First-principles data

We ran HSE06 ΔSCF on r²SCAN+rVV10 geometries on an O atom (bonded to C, and to Ti of the surface) of intact adsorbed EtCOOH on bare, unpassivated (101) surface of the anatase polymorph of TiO2 (coverage 0.86 per nm²) and found that its O 1s BE (vs. E_vac of the adsorbate-free surface, one-point calibration to experiment) is 537.90 eV and its O 1s CLS relative to the substrate component is 2.26 eV. We ran r²SCAN+rVV10 on Bi replacing B next to a vacant N site in a free-standing h-BN monolayer (remark: depends on the cell's size; not checked against measurements) and found that its binding energy of the complex for neutral defects (energy cost of separating the pair) is 3.69 eV. When the O-site Cl dopant in amorphous InGaZnO (In/Ga/Zn = 1/1/2) (at an O site originally bonded to Ga at 1.90 Å, Zn at 2.08 Å, In at 2.09 Å, Zn at 2.25 Å) is calculated with DD-PBE0 (remark: a learned potential made the glass; not checked against measurements; one site in one model; a lower form exists; includes a lasting rearrangement of the glass), the Fermi level, counted upwards from the conduction band minimum, at which the ion takes two electrons and parts into a neutral O vacancy and a distant ion (charge +1) is -0.42 eV. When AlN with dual cation substitution by Zn (8.33%) and Zr (8.33%) in the layered-hexagonal (h-BN-type) phase, layers held planar (clamped to the wurtzite phase's (0001) plane at +3% biaxial strain, one quasi-random Al40Zn4Zr4N48 cell) is calculated with r²SCAN+rVV10, the volume per cation is 20.15 Å3, the axial ratio is 1.344 and the mean in-plane stress (tensile positive) is -10.5 GPa. When He migration by the interstitial mechanism in Mo3Si in Pm-3n is calculated with r2SCAN meta-GGA (remark: not checked against measurements), the activation barrier for 3D migration neglecting zero-point vibrational energy is 0.26 eV and the E_m (3D diffusion, with ZPE) is 0.25 eV. We ran r²SCAN+rVV10 on r²SCAN geometries on decohesion between adjacent (0001) planes in ZnS in #186 (wurtzite structure, cut between atomic planes 2.34 Å apart, with Zn outermost on one side and S on the other) (remark: not checked against measurements) and found that its ideal cleavage strength (rigid separation, estimated at the opening where the r2SCAN stress peaks) is 18.0 GPa. When Br/Rh(100) with 3.5 Br atoms nm⁻² adsorbed on the originally clean surface (1.15 nm² cell) is calculated with rev-vdW-DF2//r²SCAN+rVV10 (remark: r2SCAN+rVV10 missed its lab check on level shifts), the electronic work function is 4.76 eV and the ΔWF vs. unmodified surface is -0.62 eV. When a Ga atom (neighbours O at 1.87, 1.88 and 1.95 Å; H at 2.19 Å; nearest metal Ga at 2.72 Å; 1.77 Å from the defect) with the most spin in its sphere at an O vacancy holding one H (charge 0; as H on metal; the missing O was bonded to 2 In and 2 Ga; nearest metals Ga at 1.8 Å, In at 2.0 Å, In at 2.3 Å, Ga at 2.5 Å and Ga at 3.7 Å) in amorphous In-Ga mixed oxide with a molar In-to-Ga ratio of 1:2 is calculated with HSE06 on r²SCAN geometries (remark: a learned potential made the glass; it may ionize in a larger cell; this form is never the stable one in HSE06), the integrated s spin density within the atom's PAW sphere is 0.197 electrons, the p-electron spin moment of the atom within its PAW sphere is 0.121 electrons and the d-orbital spin population in the atom's PAW sphere is 0.005 electrons. When cation-deficient wurtzite Zn0.67Mg0.33O with 4.17% of cation sites vacant to compensate Ti on 4.17% of cation sites (stress-free, one quasi-random Zn28Mg16Ti2O48 cell) is calculated with r²SCAN+rVV10 (remark: not checked against measurements; the cell is held, and may deform if free), the low-frequency dielectric constant for E ⊥ c, clamped cell is 7.45 and the static dielectric tensor component ε_33 at fixed strain is 14.41. We ran r²SCAN-D4//ωB97X-D3(BJ) on the product complex of the gas-phase protolysis Rh(cod)Cp + HBr → Rh(cod)Br + CpH (singlet; cod: 1,5-cyclooctadiene) (remark: not checked against measurements) and found that its enthalpy relative to the separated reactants at 298 K is -26.5 kJ/mol. We ran r²SCAN+rVV10 on the reaction Si-N + H2 → Si-H + H-N of one molecule with one Si-N bond in hydrogenated amorphous silicon carbon nitride (SiCN:H) with 21 at.% H (model composition Si46N32C26H28) (at one 1.87 Å bond picked for a low transition state, with the attacked Si bonded to 3 N and 1 C, and the leaving N to 3 Si at angles of 108° and 133° to the bond, with the molecule beside it, before it reacts) (remark: the glass is a bond-switching model) and found that its net atomic charge on the attacked Si (Bader) is 2.97 e, its AIM charge on the departing nitrogen atom is -2.23 e, its net atomic charge of the molecule's attacking H from Bader analysis is -0.07 e and its net Bader charge on the transferring H is 0.02 e. When the removal of one surface atom as InCl3(g) on Cl-adsorbed In0.5Ga0.5As(110) (θ = 8.2 Cl/nm², initially adsorbate-free surface) (1.46 nm² cell) is calculated with RPBE//r²SCAN+rVV10 (remark: not checked against measurements; a rebuilt layer, which a real surface needn't reach; an upper bound; the alloy is an ordered stand-in), the minimum removal energy over the sites sampled, any ligands coming from the surface is 0.50 eV. We ran PBEsol on r²SCAN geometries on vacancy-assisted beryllium migration in MoN in #62 (on Mo's site, paired with a vacancy of Mo, axes b < c < a, rich limits set by the pure elements or spontaneous vacancies, ignoring other compounds) (remark: the same calculation in r2SCAN missed its lab check; the perfect host can distort, which makes this less sure; a structure wasn't relaxed in its final electronic state; diffusion in real samples may be far faster) and found that its Q with thermal equilibrium vacancies (Mo-rich limit) is 3.31 eV and its Q with thermal equilibrium vacancies (N-rich limit) is 2.24 eV. When the metal atom (of those within 4 Å) whose 1s level changes most at an O vacancy (charge +2) in amorphous In-Zn oxide (In:Zn = 1:2) is calculated with r²SCAN ΔSCF (remark: not checked against measurements; a learned potential made the glass; without the cell's charged background, about 0.2 eV higher per unit of positive charge; some sites aren't minima in HSE06; some sites include a lasting rearrangement of the glass), the site-averaged In 3d CLS (9 In sites, site BE minus mean In BE in the defect-free film) is 0.30 eV, the In 3d CLS (min. of 9 In sites, site BE minus average In BE in the defect-free film) is -0.06 eV and the XPS binding-energy shift of In 3d from the indium average in the defect-free film (highest value among 9 sites where the probed atom is In) is 0.55 eV. We ran r²SCAN-D4//ωB97X-D3(BJ) on the gas-phase ion-pair formation e⁻ + Sn(iPr)(NMe2)3 → Sn(iPr)(NMe2)2⁻ + NMe2⁺ (rearranged) + e⁻ (remark: not checked against measurements) and found that its thermochemical threshold at 0 K is 6.20 eV. We ran r²SCAN on HSE06 geometries on the As_C-Be_C associate in diamond (C) (charge 0, spin 1/2, about C3v symmetry, nucleus: C with 4 C at 1.53 to 1.56 Å, 3.73 Å from the atom with the most spin, mean of 3 alike) (remark: in a test radical the isotropic part was over 25% off the all-electron value) and found that its isotropic ¹³C hyperfine coupling constant is 12.0 MHz and its dipolar part of the ¹³C hyperfine interaction, (A∥ − A_iso)/2 is 3.90 MHz.